Computed values

## ordered W₀.₇₅Mo₀.₂₅ (Fm3̄m, no. 225)
r2SCAN results
formation enthalpy: 0.00 eV per atom

## Ga₂Al₂Ge₄TeSe₃ (P2/m, no. 10)
r²SCAN+rVV10 results
net spin moment: 0.00 μB/atom

## LiCd₂AlTe₄(110) slab (I4̄2m, no. 121)
r²SCAN+rVV10 results
remark: about 0.4 eV less on a face of like energy
IE (semilocal DFT): 5.82 eV
semilocal EA: 3.73 eV

## SrIrAs (P2₁3, no. 198)
r2SCAN results
bulk modulus: 92 GPa

## BiTiRuO₆ (P312, no. 149)
r²SCAN+rVV10 results
electron effective mass: 2.71 m_e

## SmPd₂Pb(101̄3) slab (P6₃/mmc, no. 194)
r2SCAN results
surface energy per unit area: 1.05 J/m^2

## Lu₆Sc₅AlO₁₈(130) slab (Cm, no. 8)
r2SCAN results
surface energy per unit area: 1.21 J/m^2

## La₂AgPO₂ (P6₃/mmc, no. 194)
DD-r²SCANH with spin-orbit coupling results
bandgap difference (lowest direct − fundamental, DD-r2SCANH): 0.00 eV

## Chevrel-phase Mo₃S₄
r2SCAN results
formation enthalpy: -0.79 eV per atom

## HfCoRuGa (F4̄3m, no. 216)
r2SCAN results
V/N: 14.2 A^3/atom

## germanium arsenide (R3m, no. 160)
rev-vdW-DF2 results
E_exf per unit area: 16.6 meV/Å²

## KTa(BO₃)₂ (Pa3̄, no. 205)
HSE06 results
calculated bandgap energy: 5.36 eV

## Ba4CuNiTi2O12 (C2/m)
HSE06 results
calculated minimum direct energy gap: 1.84 eV

## TiTa₃Si₂ (F222, no. 22)
r2SCAN results
V/N: 15.9 A^3/atom

## LaZn3As3 (P63/mmc)
G₀W₀@r²SCAN (with r²SCAN's spin-orbit coupling added) results
calculated minimum direct band gap (G0W0+SOC): 1.10 eV
calculated difference between the direct and fundamental band gaps (G0W0+SOC): 0.57 eV

## CdIn₃GeN₅ (P222₁, no. 17)
r2SCAN results
shear elastic modulus: 62 GPa
modulus of elasticity: 163 GPa

## Ca₂MgPd₁₃Si₂(0001) slab (R3m, no. 160)
r2SCAN results
surface energy per unit area: 1.20 J/m^2

## HfAl₈C₇ (R3m, no. 160)
r2SCAN results
shear elastic modulus: 100 GPa
modulus of elasticity: 251 GPa

## Pt₄CuB₂ (P3̄m1, no. 164)
r2SCAN results
calculated bandgap energy: 0.00 eV

## BaLuHO₂ (P4/mmm, no. 123)
DD-RSH-CAM with spin-orbit coupling results
calculated E_g^dir − E_g (DD-RSH-CAM): 0.38 eV

## Sr₃LuScO₆(112̄0) slab (R3̄c, no. 167)
r2SCAN results
E_vac − E_VBM: 3.84 eV

## Zr₃Ti₃W₄Se₉S₁₁ (P3, no. 143)
r²SCAN+rVV10 results
net spin moment: 0.00 μB/atom

## TcCu₄₉Ge₆ (Pm, no. 6)
r2SCAN results
bulk modulus: 157 GPa

## GaSnS3Cl (R-3)
r²SCAN+rVV10 results
V/N: 25.2 A^3/atom